{"compound": "cyclo[C(CH2CH3)(SiI3)CHCHCHCH]* to cyclo[C(CH2CH3)(SiI2)CHCHCHCH]* + I* over Ni-terminated δ-Ni2Si(100) (axes b < a < c)", "method": "r²SCAN+rVV10//rev-vdW-DF2", "remark": "the same calculation in rev-vdW-DF2 missed its lab check", "activation barrier relative to the adsorbed reactant [eV]": 0.42, "transition-state energy referenced to the vapor-phase reactant [eV]": -1.92}
{"compound": "reaction Ru(Me-amd)2(CO)2* → Ru(Me-amd)(CO)2* + Me-amd* on Ru(0001)", "system": "Me-amd: N,N'-dimethylacetamidinate", "method": "optB88-vdW//rev-vdW-DF2", "remark": "the same calculation in rev-vdW-DF2 missed its lab check; DFT didn't follow the whole path", "activation barrier relative to the adsorbed reactant [eV]": 0.16, "transition-state energy referenced to the vapor-phase reactant [eV]": -3.34}
{"compound": "HCOOH* dissociation to CHOH* + O* at the (211) surface of iridium", "method": "rev-vdW-DF2", "remark": "this method missed its lab check", "activation barrier relative to the adsorbed reactant [eV]": 0.64, "transition-state energy referenced to the vapor-phase reactant [eV]": -0.47}
{"compound": "reaction Mo(NH3)(Cp)* → Mo(Cp)* + NH3* on Mo/N-terminated β-Mo2N(001)", "method": "RPBE//rev-vdW-DF2", "activation barrier relative to the adsorbed reactant [eV]": 0.16}
{"compound": "CH3NC(CH2)NCH2(a) → CH3NC(CH2)N(a) + CH2(a) at the Si-terminated NiSi2(111) surface", "method": "optB88-vdW//rev-vdW-DF2", "remark": "the same calculation in rev-vdW-DF2 missed its lab check", "activation barrier relative to the adsorbed reactant [eV]": 1.06}
{"compound": "CH3CH2CH2CH_ads → CH3CH2CH2C_ads + H_ads on silicon-terminated TiSi2(111) with the C54 structure", "method": "RPBE//rev-vdW-DF2", "activation barrier relative to the adsorbed reactant [eV]": 0.56}
{"compound": "NH3* → NH2* + H* on Si-terminated TiSi(210) (b < c < a)", "method": "RPBE//rev-vdW-DF2", "activation barrier relative to the adsorbed reactant [eV]": 1.34, "transition-state energy referenced to the vapor-phase reactant [eV]": 0.57}
{"compound": "surface dissociation step TiNI2* + * → TiNI* + I* on N/Ti-terminated TiN(100)", "method": "optB88-vdW//rev-vdW-DF2", "remark": "the same calculation in rev-vdW-DF2 missed its lab check; the saddle has no imaginary mode on a rigid slab", "activation barrier relative to the adsorbed reactant [eV]": 1.29}
{"compound": "C2* → 2 C* on the Al/Ir-terminated IrAl(110) surface", "method": "RPBE//rev-vdW-DF2", "remark": "the surface itself rearranges; only an estimate, as no saddle converged", "activation barrier relative to the adsorbed reactant [eV]": 2.52}
{"compound": "splitting of chemisorbed HCHO into adsorbed CH2 and an oxygen adatom on Al-terminated RuAl(100)", "method": "r²SCAN+rVV10//rev-vdW-DF2", "remark": "the same calculation in rev-vdW-DF2 missed its lab check", "activation barrier relative to the adsorbed reactant [eV]": 0.93, "transition-state energy referenced to the vapor-phase reactant [eV]": -0.91}
{"compound": "the reaction CHCHCHCHCCH* → CHCCHCHCCH* + H* on Mo(111)", "method": "RPBE//rev-vdW-DF2", "activation barrier relative to the adsorbed reactant [eV]": 0.44}
{"compound": "decomposition of adsorbed CH3NCCH2 to adsorbed CH3N and adsorbed CH2C on Al/Ni-terminated NiAl(110)", "method": "rev-vdW-DF2", "remark": "this method missed its lab check", "activation barrier relative to the adsorbed reactant [eV]": 1.17, "transition-state energy referenced to the vapor-phase reactant [eV]": -0.76}
{"compound": "WOCl(ads) → WO(ads) + Cl(ads) on Si-terminated tetragonal WSi2(112)", "method": "RPBE//rev-vdW-DF2", "activation barrier relative to the adsorbed reactant [eV]": 0.54}
{"compound": "CHCCHCO* dissociation to CCCHCO* + H* at the (0001) surface of cobalt", "method": "RPBE//rev-vdW-DF2", "activation barrier relative to the adsorbed reactant [eV]": 1.12, "transition-state energy referenced to the vapor-phase reactant [eV]": -1.14}
{"compound": "reaction Al(CH3CH(CH2)CH3)(iPr-amd)* → Al(CH3CH(CH2)CH3)* + iPr-amd* on Al/Co-terminated CoAl(110)", "system": "iPr-amd: N,N'-diisopropylacetamidinate", "method": "r²SCAN+rVV10//rev-vdW-DF2", "remark": "the same calculation in rev-vdW-DF2 missed its lab check; the slab's lower magnetic state isn't used", "activation barrier relative to the adsorbed reactant [eV]": 0.51}
{"compound": "the reaction Sc(acac)* → Sc* + acac* on Al/Sc-terminated Al3Sc(111)", "system": "acac: acetylacetonate", "method": "optB88-vdW//rev-vdW-DF2", "remark": "the same calculation in rev-vdW-DF2 missed its lab check; an earlier saddle may be higher", "activation barrier relative to the adsorbed reactant [eV]": 1.81}
{"compound": "(CH3)3CN* decomposition to CH3C(CH3)N* and CH3* over the N-terminated (10-11) facet of epsilon-TaN", "method": "r²SCAN+rVV10//rev-vdW-DF2", "remark": "the same calculation in rev-vdW-DF2 missed its lab check", "activation barrier relative to the adsorbed reactant [eV]": 1.15}
{"compound": "splitting of chemisorbed AlH2Br into adsorbed AlH2 and a bromine adatom on Al-terminated Al3Ti(110)", "method": "r²SCAN+rVV10//rev-vdW-DF2", "remark": "the same calculation in rev-vdW-DF2 missed its lab check; the top lies below the separated reactants or products", "activation barrier relative to the adsorbed reactant [eV]": 0.28, "transition-state energy referenced to the vapor-phase reactant [eV]": -1.92}
{"compound": "TaI_ads → Ta_ads + I_ads on TaSi2(10-12), Si-terminated", "method": "r²SCAN+rVV10//rev-vdW-DF2", "remark": "the same calculation in rev-vdW-DF2 missed its lab check; the surface itself rearranges", "activation barrier relative to the adsorbed reactant [eV]": 1.58}
{"compound": "Nb(CH2)(CH3)2Cl2(a) → Nb(CH3)2Cl2(a) + CH2(a) at the Si-terminated NbSi2(10-12) surface", "method": "rev-vdW-DF2", "remark": "this method missed its lab check; a bond is so stretched that an adsorbate may be little more than its pieces; the barrier may be far too high, as the path may not begin at the reactant's lowest pose", "activation barrier relative to the adsorbed reactant [eV]": 1.22}
{"compound": "the reaction H2O* → OH* + H* on Al-terminated γ-TiAl(110)", "method": "optB88-vdW//rev-vdW-DF2", "remark": "the same calculation in rev-vdW-DF2 missed its lab check", "activation barrier relative to the adsorbed reactant [eV]": 0.33, "transition-state energy referenced to the vapor-phase reactant [eV]": -0.21}
{"compound": "reaction Cu(acac)2* → Cu(CH3C(O)CHC(CH2)O)(acac)* + H* on Al-terminated θ-CuAl2(001) precovered with 1.1 acac per nm²", "system": "1.83 nm² cell, acac: acetylacetonate", "method": "rev-vdW-DF2", "remark": "this method missed its lab check on clean surfaces' barriers; it may split as it lands", "activation barrier relative to the adsorbed reactant [eV]": 0.90}
{"compound": "decomposition of adsorbed C2H5 to adsorbed CH3 and adsorbed CH2 on Al/Rh-terminated RhAl(110)", "method": "rev-vdW-DF2", "remark": "this method missed its lab check", "activation barrier relative to the adsorbed reactant [eV]": 1.31}
{"compound": "the reaction Co(tmeda)Cl* → CoCl* + tmeda* on Co/Si-terminated CoSi(100)", "system": "tmeda: tetramethylethylenediamine", "method": "optB88-vdW//rev-vdW-DF2", "remark": "the same calculation in rev-vdW-DF2 missed its lab check; the barrier may be far too high, as the path may not begin at the reactant's lowest pose; DFT didn't follow the whole path", "activation barrier relative to the adsorbed reactant [eV]": 0.82}
{"compound": "the reaction C2* → 2 C* on Si-terminated hexagonal MoSi2(10-11)", "method": "RPBE//rev-vdW-DF2", "remark": "the surface itself rearranges; a lower path, on which other bonds change too, may exist", "activation barrier relative to the adsorbed reactant [eV]": 2.08}
{"compound": "the reaction C2H6* → C2H5* + H* on Pt(111)", "method": "r²SCAN+rVV10//rev-vdW-DF2", "remark": "the same calculation in rev-vdW-DF2 missed its lab check", "activation barrier relative to the adsorbed reactant [eV]": 0.50, "transition-state energy referenced to the vapor-phase reactant [eV]": 0.12}
{"compound": "the reaction CH3C(O)CHC(O)CH2O* → CH3C(O)CHC(O)CHO* + H* on Cu(111)", "method": "r²SCAN+rVV10//rev-vdW-DF2", "remark": "the same calculation in rev-vdW-DF2 missed its lab check", "activation barrier relative to the adsorbed reactant [eV]": 0.92}
{"compound": "reaction Rh(acac)(cod)* → Rh(CH3C(O)CHC(CH2)O)(cod)* + H* on Rh(211)", "system": "acac: acetylacetonate, cod: 1,5-cyclooctadiene", "method": "optB88-vdW//rev-vdW-DF2", "remark": "the same calculation in rev-vdW-DF2 missed its lab check", "activation barrier relative to the adsorbed reactant [eV]": 0.57, "transition-state energy referenced to the vapor-phase reactant [eV]": -2.45}
{"compound": "reaction HCl* → Cl* + H* on Si-terminated CoSi2(111) precovered with 8.1 Cl per nm²", "system": "supercell area of 1.12 nm²", "method": "rev-vdW-DF2", "remark": "this method missed its lab check on clean surfaces' barriers; the surface itself rearranges; the barrier may be too high, as the path starts above the reactants' lowest state", "activation barrier relative to the adsorbed reactant [eV]": 1.78, "transition-state energy relative to the separately adsorbed products [eV]": 1.28}
{"compound": "reaction Ru(PF3)* → Ru* + PF3* on Ru/Si-terminated CsCl-type RuSi(110)", "method": "r²SCAN+rVV10//rev-vdW-DF2", "remark": "the same calculation in rev-vdW-DF2 missed its lab check; the saddle has no imaginary mode on a rigid slab; the surface itself rearranges; an earlier saddle may be higher", "activation barrier relative to the adsorbed reactant [eV]": 0.88}
{"compound": "decomposition of adsorbed CH2CN to adsorbed CH2 and adsorbed CN on Ni/Si-terminated NiSi(111)", "method": "optB88-vdW//rev-vdW-DF2", "remark": "the same calculation in rev-vdW-DF2 missed its lab check", "activation barrier relative to the adsorbed reactant [eV]": 2.00}
{"compound": "CCHCHCHCHC(ads) → 2 CHCHC(ads) on Mo3Si(110) with Si termination", "method": "optB88-vdW//rev-vdW-DF2", "remark": "the same calculation in rev-vdW-DF2 missed its lab check", "activation barrier relative to the adsorbed reactant [eV]": 1.05}